Simulation summary

Crystal	Symmetry	Method	Remark	ΔE_mix vs. Pm-3n Nb₃S and Pm-3n Nb₃Se [meV per atom]
ordered Nb₃Se₀.₂₅S₀.₇₅	Fm-3	GFN1-xTB (tight binding)	doubtful: the cell and its end members may not have kept one structure	-21.75
ordered Nb₃Se₀.₅S₀.₅	Pm-3	revTPSS	doubtful: it includes the strain energy of another functional's geometry	5.420